formula  space group  system  functional  elastic strain energy [meV atom⁻¹]  average in-plane stress (tensile positive) [GPa]
HfZr3C4  C2/m  +1.5% biaxial strain in the (010) plane  DFT (PBE)  8.681  7.114